monoclinic HfO$_{2}$ [P2$_{1}$/c], complex formed by an Al dopant on a Hf site and a Nb dopant on a Hf site, charge -1, spin 1/2, about C1 symmetry, nucleus: O with 1 Nb at 2.03 Å and 2 Hf at 2.08 to 2.10 Å, 2.03 Å from the atom with the most spin
functional: DD-PBE0 on HSE06 geometries
isotropic ¹⁷O HFCC: 2.48 MHz
¹⁷O anisotropic hfi parameter (A∥ − a)/2: -4.49 MHz
¹⁷O quadrupole coupling constant: 2.56 MHz
spin density integrated over the atom's Voronoi cell: 0.035 electrons

alpha-Al$_{2}$O$_{3}$ [R-3c], complex formed by a F dopant on an O site and a La dopant on an Al site, charge 0, spin 1/2, about C1 symmetry, nucleus: O with 4 Al at 1.87 to 2.01 Å, 2.01 Å from the atom with the most spin
functional: r2SCAN on HSE06 geometries
remark: this charge is never the stable one; in a test radical the isotropic part was over 25% off the all-electron value
isotropic ¹⁷O HFCC: -46.2 MHz
¹⁷O anisotropic hfi parameter (A∥ − a)/2: -4.44 MHz